{"formula": "CrFe2ZnN", "sg": "P4/mmm, #123", "xc": "PBEsol+DMFT", "largest paramagnetic-state d-shell local moment at long times [μB]": 1.251, "highest instantaneous on-site magnetic moment of the d electrons [μB]": 2.360, "mass enhancement factor": 2.870}
{"formula": "CdMn2GeO6", "sg": "R3, #146", "xc": "DFT-PBEsol", "net spin moment [μB per atom]": 0.2}
{"formula": "PtCuGaAl", "sg": "F-43m", "xc": "N12", "cell volume per atom [Å³/atom]": 14}
{"formula": "Cu2SnS3", "sg": "P-3m1, #164", "xc": "PET-MAD-S 1.6 (machine-learned potential)", "enthalpy of formation [eV atom⁻¹]": -0.3, "expt.": "Cu2SnS3 (phase not stated): formation enthalpy = -263.79 kJ/mol (298 K, from measured reaction enthalpy plus reference data)"}
{"formula": "K2Pd2CoS4", "sg": "Fmmm, #69", "case": "spins alternating (100) planes", "xc": "DFT-HSE06", "net spin moment [μB per atom]": 0.0}
{"formula": "CsCl-type InSe", "xc": "DFT-PBEsol", "cell volume per atom [Å³/atom]": 22}
{"formula": "BaMnOsO6", "sg": "P-31c, #163", "xc": "DFT-HSE06", "largest on-site spin moment [μB]": 2.896}
{"formula": "C16H11BrO", "sg": "P21/c, #14", "case": "at 1.5 GPa", "xc": "r2SCAN+D3(BJ)", "harmonic mean of the directional hole effective masses [m_0]": 3.147}
{"formula": "IrMn", "sg": "P4/mmm, #123", "case": "+1.2% shear strain between [110] and [001]", "xc": "rVV10", "remark": "doubtful: the result may have an error that comes from the set-up or the analysis", "largest on-site spin moment [μB]": 2.181}
{"formula": "SeO2", "sg": "I41/amd, #141", "xc": "rev-vdW-DF2", "remark": "doubtful", "energy relative to the P1 phase [meV/atom]": 331.3}
{"formula": "CoCu3Al3", "sg": "R3m", "xc": "HISS", "remark": "doubtful", "cell volume per atom [Å³/atom]": 13}
{"formula": "Al2SeS", "sg": "R3m, #160", "xc": "rev-vdW-DF2", "harmonic mean of the directional hole effective masses [m_0]": 0.497, "polycrystalline shear modulus in the Voigt-Reuss-Hill approximation [GPa]": 19.31, "E_VRH [GPa]": 48.33, "single-crystal elastic constant C11 [GPa]": 100.8, "single-crystal elastic constant C12 [GPa]": 26.78}
{"formula": "Mn4SnC2As", "sg": "P-6m2", "xc": "DFT-PBEsol", "remark": "not the ground state", "ρ [g/cm³]": 7.911, "average nearest-neighbour interatomic distance [Å]": 2.139, "lattice parameter along the a axis [Å]": 3.022, "lattice constant c [Å]": 11.61, "average Sn-site bond length (6 nearest neighbors) [Å]": 2.770}
{"formula": "TiSiO4", "sg": "Pmmm", "xc": "DFT-PBEsol", "ρ [g/cm³]": 4.220, "average nearest-neighbour interatomic distance [Å]": 1.836, "lattice parameter along the a axis [Å]": 2.797, "lattice parameter b [Å]": 6.261, "lattice constant c [Å]": 6.289, "average Ti-site bond length (6 nearest neighbors) [Å]": 1.915}
{"formula": "MoPt3", "sg": "Pm-3m, #221", "xc": "HSE12s", "bulk modulus B [GPa]": 269}
{"formula": "Au4InSb3", "sg": "Cmmm", "xc": "MACE-MPA-0 (machine-learned potential)", "cell volume per atom [Å³/atom]": 24}
{"formula": "Zr4PtIn2Ga", "sg": "P4/mmm, #123", "xc": "DFT-PBEsol", "computed E_gap [eV]": 0.0}
{"formula": "MgMn3Se2Te2", "sg": "P3m1, #156", "xc": "DFT-PBEsol", "enthalpy of formation [eV atom⁻¹]": -0.2}
{"formula": "MnPt14Sn", "sg": "P4/mmm, #123", "xc": "DFT-PBEsol", "enthalpy of formation [eV atom⁻¹]": -0.2}
{"formula": "CuC2N3", "sg": "Cmcm", "case": "+1.2% shear strain between [001] and [100]", "xc": "r2SCAN+D3(BJ)", "electron effective mass m* [m_0]": 0.37}
{"formula": "Y2O2Te", "sg": "I4/mmm, #139", "case": "+2% biaxial strain in the (110) plane, other dimensions held", "xc": "optB88-vdW", "computed lowest direct bandgap [eV]": 2.128}
{"formula": "VRu3", "sg": "Imm2, #44", "xc": "DFT-r2SCAN", "ρ [g/cm³]": 10.92, "average nearest-neighbour interatomic distance [Å]": 2.624, "lattice parameter along the a axis [Å]": 2.702, "lattice parameter b [Å]": 8.550, "lattice constant c [Å]": 4.663, "average V-site bond length (12 nearest neighbors) [Å]": 2.670}
{"formula": "La4IrSeS2", "sg": "P2/m, #10", "case": "+2.4% uniaxial strain along [001]", "xc": "DFT-PBEsol", "DOS near EF (about ±0.2 eV) [states/eV per atom]": 0.743, "ΔE vs. the undeformed cell [meV/atom]": 3.438, "uniaxial stress (tension positive) [GPa]": 1.871}
{"formula": "MgMn4Se2Te3", "sg": "I-4m2, #119", "case": "spins alternating (100) planes", "xc": "DFT-r2SCAN", "cell volume per atom [Å³/atom]": 29}